Compound	Symmetry	experiment	Functional	Remark	Formation energy from the elements [eV per atom]
Al5Co2NiRu2	Amm2	-	GGA-PBEsol	-	-0.65
Cu5Rh	P4/mmm	-	GGA-PBEsol	-	0.05
cesium silver iron chloride double perovskite	-	-	GGA-PBEsol	not the ground state	-1.29
kyanite (Al2SiO5)	P-1	formation enthalpy -2594.3 kJ/mol (kyanite, 298 K)	LAK	doubtful: it includes the strain energy of another functional's geometry	-3.24
Ag3Al2GaS6	P31m	-	vdW-DF3-opt2	-	-0.71
GaPdSc	P-6m2	-	GGA-PBEsol	-	-0.84
BaInPtZn	R3m	-	HSE	doubtful: it includes the strain energy of another functional's geometry	-0.63
TiVWFe5Co4	P1	-	GGA-PBEsol	-	-0.13
Rb2NaAs	P63/mmc	-	r2SCAN+D3(BJ)	doubtful: it includes the strain energy of another functional's geometry	-0.49
BiK2Na	P6_3/mmc	-	GGA-PBEsol	-	-0.40
A15 GaNb3	-	-	GGA-PBEsol	-	-0.21
Co7Ru5	P-6m2	-	r²SCAN	-	0.14
Ba4CdMg3	Im-3m	-	HSE	-	-0.13
tetragonal perovskite cesium strontium chloride	-	-	PET-OMat-S+D3(BJ) (machine-learned potential)	-	-2.60
Ca4AgAuCu8As6	I-42m	-	SevenNet-0 (machine-learned potential)	-	-0.47
Mg2AlIn3Te8	C2	-	HSE	-	-0.63
CaYPt2	Amm2	-	GGA-PBEsol	-	-1.01
Al2InSb3	Cc	-	r²SCAN	-	-0.26
GeHf4Si3Ti2	Amm2	-	r²SCAN	-	-0.82
AgCuSb	P4/nmm	-	PET-OMat-S (machine-learned potential)	-	0.04
CsKCdPb	Ama2	-	MACE-MPA-0+D3(BJ) (machine-learned potential)	-	-0.11
magnesium thioaluminate	I-42m	-	HSE	-	-1.30
MgCd2S2Te	P3m1	-	r²SCAN	-	-0.93
Sn2YZn	P4/nmm	-	r²SCAN	-	-0.49
La2PtSi	P2_1/m	-	PET-OMAD-S (machine-learned potential)	-	-1.00
As5Ge	C2/m	-	PBEsol+D3(BJ)	doubtful: it includes the strain energy of another functional's geometry	0.05
GePbSe4Sr	Ama2	-	LAK	doubtful: it includes the strain energy of another functional's geometry	-1.00
La2LuO6Sc	P3m1	-	SevenNet-l3i5+D3(BJ) (machine-learned potential)	-	-3.49
CsS2Sc	R3m	-	r2SCAN+rVV10+SOC	-	-2.07
Mo3N4Ta2W	P4mm	-	BEEF-vdW	doubtful: it includes the strain energy of another functional's geometry	-0.49
Cu2Ga4Pd2Y3	Cm	-	GGA-PBEsol	-	-0.67
Au2Sc3Zn4	C2/m	-	GGA-PBEsol	-	-0.56